Simulation summary

Q: What does DFT-PBEsol give for the (110) facet of ruthenium osmium silicide Ru3OsSi4 (Im-3m, cubic)?
A: The surface formation energy is 1.9 J/m2.

Q: What does DFT-r2SCAN give for the (111) facet of V-W compound V2W (Fd-3m, cubic)?
A: The surface formation energy is 3.5 J/m2.

Task: estimate the DFT-r2SCAN result for the (001) surface of Cs4GaAlBi4 (Pnma) (remark: perhaps lowered by a distortion).
Answer: surface formation energy 0.3 J/m2

Task: estimate the r2SCAN+rVV10 result for the (100) surface of Ru2TiSb (I4/mmm).
Answer: surface formation energy 1.2 J/m2